VPtGe [P21/m], +1.5% biaxial strain in the (100) plane by PBEsol+DMFT → largest lasting magnetic moment of any d shell in the paramagnetic regime 0.255 μB, maximum short-time (τ = 0) d-shell moment 1.867 μB, mass enhancement m*/m 1.257
CaNiAu [Imma] by PBEsol+DMFT → largest lasting magnetic moment of any d shell in the paramagnetic regime 0.094 μB, maximum short-time (τ = 0) d-shell moment 0.944 μB, mass enhancement m*/m 1.313
CrNiO3 [R-3] by PBEsol+DMFT → largest lasting magnetic moment of any d shell in the paramagnetic regime 1.965 μB, maximum short-time (τ = 0) d-shell moment 2.380 μB
La2NiInC [P4/mmm] by PBEsol+DMFT → largest lasting magnetic moment of any d shell in the paramagnetic regime 0.108 μB, maximum short-time (τ = 0) d-shell moment 1.096 μB, mass enhancement m*/m 1.103
Ag1 V1 [P4/nmm] by PBEsol+DMFT → largest lasting magnetic moment of any d shell in the paramagnetic regime 0.435 μB, maximum short-time (τ = 0) d-shell moment 2.013 μB, mass enhancement m*/m 1.414
Ba2 Cu1 O3 [Immm] by PBEsol+DMFT → largest lasting magnetic moment of any d shell in the paramagnetic regime 0.055 μB, maximum short-time (τ = 0) d-shell moment 0.689 μB, mass enhancement m*/m 1.199
Cu3 Pd3 V2 [C222] by PBEsol+DMFT (remark: not the ground state) → largest lasting magnetic moment of any d shell in the paramagnetic regime 1.888 μB, maximum short-time (τ = 0) d-shell moment 2.579 μB, mass enhancement m*/m 2.881
Ag2 Ti1 [P4/nmm] by PBEsol+DMFT → largest lasting magnetic moment of any d shell in the paramagnetic regime 0.114 μB, maximum short-time (τ = 0) d-shell moment 1.675 μB, mass enhancement m*/m 1.137
LiIn3Mn4Sn4 [I4mm] by PBEsol+DMFT → largest lasting magnetic moment of any d shell in the paramagnetic regime 3.429 μB, maximum short-time (τ = 0) d-shell moment 3.589 μB
Ni1 Ru2 [I4/mmm] by PBEsol+DMFT → largest lasting magnetic moment of any d shell in the paramagnetic regime 0.155 μB, maximum short-time (τ = 0) d-shell moment 1.587 μB, mass enhancement m*/m 1.417
Ba2MnTeO6 [Fm-3m], +0.75% biaxial strain in the (001) plane by PBEsol+DMFT (remark: not the ground state) → largest lasting magnetic moment of any d shell in the paramagnetic regime 4.808 μB, maximum short-time (τ = 0) d-shell moment 4.828 μB
Co2 Fe1 Ni1 Zr2 [C2/m] by PBEsol+DMFT → largest lasting magnetic moment of any d shell in the paramagnetic regime 1.250 μB, maximum short-time (τ = 0) d-shell moment 2.111 μB, mass enhancement m*/m 2.031